Simulation summary

rhombohedral SnGeSe2 [R3m]
functional: HSE06+D3
net magnetic moment μ: 0.00 Bohr magnetons per atom

LaAcO2Te [Cmcm]
functional: r2SCAN+rVV10
net magnetic moment μ: 0.00 Bohr magnetons per atom